{"formula": "gas-phase dissociation HfCp2 → HfCp + Cp", "xc": "PBE0-D3(BJ)//ωB97X-D3(BJ)", "remark": "not checked against measurements; a ground state's spin is unsure", "energy required to break the bond at T = 0 K [eV]": 4.64}
{"formula": "vapor-phase elimination of atomic Cl from Zr(SiH3)Cl3 to give Zr(SiH3)Cl2", "xc": "ωB97M-V//ωB97X-D3(BJ)", "remark": "not checked against measurements", "energy required to break the bond at T = 0 K [eV]": 5.10}
{"formula": "vapor-phase elimination of atomic Cl from SnCl3I to give SnCl2I", "xc": "ωB97M-V//ωB97X-D3(BJ)", "remark": "not checked against measurements", "energy required to break the bond at T = 0 K [eV]": 3.50}
{"formula": "vapor-phase elimination of atomic H from InHBr to give InBr", "xc": "CCSD(T)//ωB97X-D3(BJ)", "remark": "not checked against measurements", "energy required to break the bond at T = 0 K [eV]": 0.75}
{"formula": "the gas-phase dissociation IrO2H → Ir(O)H + O", "xc": "ωB97M-V//ωB97X-D3(BJ)", "remark": "not checked against measurements; unsure, as CCSD(T) disagrees", "energy required to break the bond at T = 0 K [eV]": 5.66}
{"formula": "vapor-phase elimination of atomic Cl from BCl2(NCO) to give BCl(NCO)", "xc": "PBE0-D3(BJ)//ωB97X-D3(BJ)", "remark": "not checked against measurements", "energy required to break the bond at T = 0 K [eV]": 5.00}
{"formula": "gas-phase dissociation GaMe2(O2CH) → GaMe(O2CH) + CH3", "xc": "CCSD(T)//ωB97X-D3(BJ)", "remark": "not checked against measurements", "energy required to break the bond at T = 0 K [eV]": 3.38}
{"formula": "gas-phase dissociation Al(NEt2) → Al + NEt2", "xc": "B2GP-PLYP-D3(BJ)//ωB97X-D3(BJ)", "remark": "not checked against measurements", "energy required to break the bond at T = 0 K [eV]": 3.71}
{"formula": "the gas-phase dissociation SnCl(NH2) → SnCl + NH2", "xc": "r²SCAN-D4//ωB97X-D3(BJ)", "remark": "not checked against measurements", "energy required to break the bond at T = 0 K [eV]": 3.15}
{"formula": "gas-phase dissociation OiPr → MeCHO + CH3", "case": "parent molecule: isopropoxyl radical", "xc": "r²SCAN-D4//ωB97X-D3(BJ)", "remark": "not checked against measurements", "energy required to break the bond at T = 0 K [eV]": 0.27}
{"formula": "the gas-phase dissociation GeCl2(SMe2) → GeCl(SMe2) + Cl", "xc": "PBE0-D3(BJ)//ωB97X-D3(BJ)", "remark": "not checked against measurements", "energy required to break the bond at T = 0 K [eV]": 3.99}
{"formula": "vapor-phase elimination of atomic Cl from CoClBr to give CoBr", "xc": "CCSD(T)//ωB97X-D3(BJ)", "remark": "not checked against measurements", "energy required to break the bond at T = 0 K [eV]": 4.28}
{"formula": "gas-phase dissociation Si(OH)3(OEt) → Si(OH)2(OEt) + OH", "xc": "B2GP-PLYP-D3(BJ)//ωB97X-D3(BJ)", "remark": "not checked against measurements", "energy required to break the bond at T = 0 K [eV]": 5.82}
{"formula": "the gas-phase dissociation GaMe2(NH3) → GaMe(NH3) + CH3", "xc": "B2GP-PLYP-D3(BJ)//ωB97X-D3(BJ)", "remark": "not checked against measurements", "energy required to break the bond at T = 0 K [eV]": 1.62}
{"formula": "the gas-phase dissociation NbF5(CO) → NbF4(CO) + F", "xc": "ωB97M-V//ωB97X-D3(BJ)", "remark": "not checked against measurements", "energy required to break the bond at T = 0 K [eV]": 5.19}
{"formula": "the gas-phase dissociation HCOOMe → OCH3 + HCO", "case": "parent molecule: methyl formate", "xc": "B2GP-PLYP-D3(BJ)//ωB97X-D3(BJ)", "remark": "not checked against measurements", "energy required to break the bond at T = 0 K [eV]": 4.18}
{"formula": "gas-phase dissociation GeHMeCl2 → GeMeCl2 + H", "xc": "PBE0-D3(BJ)//ωB97X-D3(BJ)", "remark": "not checked against measurements", "energy required to break the bond at T = 0 K [eV]": 3.27}
{"formula": "gas-phase dissociation toluene → Ph + CH3", "xc": "B2GP-PLYP-D3(BJ)//ωB97X-D3(BJ)", "remark": "not checked against measurements", "energy required to break the bond at T = 0 K [eV]": 4.35}
{"formula": "CoCl(OH)(g) dissociating to CoCl(g) and OH(g)", "xc": "B2GP-PLYP-D3(BJ)//ωB97X-D3(BJ)", "remark": "not checked against measurements; spin-contaminated; an electronic state is unsure", "energy required to break the bond at T = 0 K [eV]": 4.53}
{"formula": "vapor-phase elimination of atomic Cl from BFCl2 to give BFCl", "xc": "r²SCAN-D4//ωB97X-D3(BJ)", "remark": "not checked against measurements", "energy required to break the bond at T = 0 K [eV]": 5.04}
{"formula": "the gas-phase dissociation TiCl2(OMe)2 → TiCl(OMe)2 + Cl", "xc": "r²SCAN-D4//ωB97X-D3(BJ)", "remark": "not checked against measurements", "energy required to break the bond at T = 0 K [eV]": 4.42}
{"formula": "W(OH)2(g) dissociating to W(OH)(g) and OH(g)", "xc": "CCSD(T)//ωB97X-D3(BJ)", "remark": "not checked against measurements; a ground state's spin is unsure", "energy required to break the bond at T = 0 K [eV]": 5.35}
{"formula": "gas-phase dissociation Zr(MeCp)2Me → Zr(MeCp)2 + CH3", "xc": "r²SCAN-D4//ωB97X-D3(BJ)", "remark": "not checked against measurements", "energy required to break the bond at T = 0 K [eV]": 2.76}
{"formula": "vapor-phase elimination of atomic O from OsOCl4 to give OsCl4", "xc": "PBE0-D3(BJ)//ωB97X-D3(BJ)", "remark": "not checked against measurements; a ground state's spin is unsure", "energy required to break the bond at T = 0 K [eV]": 4.49}